DFT results

Q: What does MACE-MPA-0 (machine-learned potential) give for monoclinic Na2LaBiSe4 (space group P2/m)?
A: The E_form is -1.26 eV per atom.

Q: What does DFT (PBEsol) give for tetragonal TiTaCd2 (space group P4/mmm)?
A: The E_form is 0.13 eV per atom.

Q: What does DFT (PBEsol) give for trigonal Zr3Nb2WN6 (space group P3m1)?
A: The E_form is -1.36 eV per atom.

Q: What does DFT (PBEsol) give for orthorhombic HfTiTa6Si4 (space group Amm2)?
A: The E_form is -0.65 eV per atom.

Task: estimate the DFT (r2SCAN) result for CuTiSn (space group P63mc).
Answer: E_form -0.24 eV per atom

Task: estimate the DFT (r2SCAN) result for Föppl-structure LiO.
Answer: E_form -1.53 eV per atom
Measurements on it find a formation enthalpy of -636 kJ/mol for Li2O2 (hexagonal).

Q: What does hybrid DFT (HSE06) give for cubic LaYCu4 (space group F-43m) (remark: doubtful: it includes the strain energy of another functional's geometry)?
A: The E_form is -0.04 eV per atom.

Task: estimate the hybrid DFT (HSE06) result for HfZrAu4Cu2Zn4 (space group C2/m).
Answer: E_form -0.30 eV per atom

Q: What does mBEEF give for monoclinic Ta3NbPd8 (space group C2/m)?
A: The E_form is -0.50 eV per atom.

Task: estimate the DFT (PBEsol) result for Ba2Se2S (space group Cmc21).
Answer: E_form -1.65 eV per atom

Q: What does optB86b-vdW give for rhombohedral Y2Sc2AlN5 (space group R3m) (remark: doubtful: it includes the strain energy of another functional's geometry)?
A: The E_form is -1.82 eV per atom.

Q: What does r2SCAN+rVV10 give for 2H-VTe2?
A: The E_form is -0.41 eV per atom.

Task: estimate the rVV10 result for rhombohedral Y4PdZn2Al (space group R-3m) (remark: doubtful: it includes the strain energy of another functional's geometry).
Answer: E_form -0.52 eV per atom

Task: estimate the hybrid DFT (HSE06) result for trigonal La3LuO6 (space group P3m1).
Answer: E_form -3.50 eV per atom

Task: estimate the DFT (PBEsol) result for orthorhombic Mo3Rh2Cu3 (space group Amm2).
Answer: E_form 0.16 eV per atom

Task: estimate the hybrid DFT (HSE06) result for orthorhombic W2SiGe (space group Pmmm).
Answer: E_form 0.43 eV per atom

Task: estimate the SCAN result for Ba6AlGaO10 (space group I-42m) (remark: doubtful: it includes the strain energy of another functional's geometry).
Answer: E_form -2.75 eV per atom

Task: estimate the SevenNet-l3i5 (machine-learned potential) result for Sr2Ir3Ge (space group R-3m).
Answer: E_form -0.37 eV per atom

Task: estimate the DFT (LDA) result for tetragonal MgHgSe2 (space group I-42d) (remark: doubtful: it includes the strain energy of another functional's geometry).
Answer: E_form -0.68 eV per atom

Q: What does DFT (PBEsol) give for tetragonal TiIr (space group P4/mmm)?
A: The E_form is -0.85 eV per atom.

Task: estimate the BEEF-vdW result for BaNi3Ga2 (space group P6/mmm).
Answer: E_form -0.34 eV per atom

Task: estimate the hybrid DFT (HSE06) result for cubic Fr2TlInI6 (space group Fm-3m).
Answer: E_form -1.12 eV per atom

Task: estimate the DFT (LDA) result for rhombohedral NbTi2Se6 (space group R-3) (remark: doubtful: it includes the strain energy of another functional's geometry).
Answer: E_form -1.04 eV per atom

Task: estimate the SevenNet-l3i5 (machine-learned potential) result for orthorhombic ZrTiPbN2 (space group Cmcm) (remark: doubtful: it relaxed to a cell whose proportions differ from the given one's by over 8%).
Answer: E_form -0.94 eV per atom